Computed values

r²SCAN run on tetragonal SnMnAg2S4 in I-42m finished: largest on-site spin moment = 4.348 μ_B
r2SCAN+D3(BJ) run on Cs2ReFBr5 in I4mm, (100) surface, 11.2 Å film (remark: not the ground state) finished: largest on-site spin moment = 1.618 μ_B